Computed values

formula	symmetry	case	method	remark	result
C on Si's site near the interface of nitrided SiO2 on the polar faces of 4H-SiC	-	1.1 Å into the 4H-SiC from interface 2, the C face, (000-1), of 4H-SiC against nitrided SiO2, at a site bonded to 2 C + 2 N	HSE06	one site in one model; one charge is only metastable; its depth differs with its charge; this method missed its lab check; includes rebonding	offset ΔQ of the potential energy minima in the configuration coordinate diagram, -2/-4 5.1 amu^½ Å
V_As near the interface of coherently strained In0.5Ga0.5As on InP(001)	-	9.6 Å deep in In0.5Ga0.5As from interface 2, site coordinated by 2 Ga and 2 In	HSE06	one site in one model; one charge is only metastable; the defect moves or rebonds away from this site; not converged with the cell's size; this method missed its lab check; includes rebonding	offset ΔQ of the potential energy minima in the configuration coordinate diagram, -1/-3 12.6 amu^½ Å
cubic BN	-	cobalt substitutional on boron, spin-polarized, total moment 2 μB at charge state 0 and 3 μB at charge state -1	DD-r²SCAN	-	generalized coordinate change ΔQ, charge states 0/-1 0.65 amu^½ Å; ΔR_max between charge states 0 and -1 0.09 angstrom
cubic BAs	-	nickel substitutional on boron, spin-polarized, total moment 2 μB at charge state -1 and 1 μB at charge state -2	HSE06	-	generalized coordinate change ΔQ, charge states -1/-2 1.80 amu^½ Å; ΔR_max between charge states -1 and -2 0.12 angstrom
ferroelectric orthorhombic HfO2	-	carbon substitutional on oxygen, O site surrounded by 4 Hf atoms averaging 2.18 Å away, m_tot(q = +2) = 0 μB, m_tot(q = +1) = 1 μB, q = +1 not in its ground-state configuration	DD-r²SCAN	it has rearranged away from the named sites	generalized coordinate change ΔQ, charge states +2/+1 3.55 amu^½ Å; ΔR_max between charge states +2 and +1 0.17 angstrom
InGaZnO4	No. 10	lithium substitutional on zinc paired with a fluorine substitutional on oxygen, cations ordered, O site, first shell of 3 In + 1 Zn with mean distance 2.12 Å, m_tot = 1 μB at q = +1 and 0 μB at q = 0, metastable (not lowest-energy) state at q = +1	HISS	-	generalized coordinate change ΔQ, charge states +1/0 2.97 amu^½ Å; ΔR_max between charge states +1 and 0 0.16 angstrom
3C-SiC	-	copper substitutional on silicon, spin-polarized, total moment 3 μB at charge state 0 and 2 μB at charge state -1	DD-r²SCAN	the spin is unsure	generalized coordinate change ΔQ, charge states 0/-1 0.85 amu^½ Å; ΔR_max between charge states 0 and -1 0.07 angstrom
C	No. 227	silicon–vacancy pair, spin-polarized, total moment 1 μB at charge state -1 and 0 μB at charge state -2	DD-r²SCAN	-	generalized coordinate change ΔQ, charge states -1/-2 0.26 amu^½ Å; ΔR_max between charge states -1 and -2 0.04 angstrom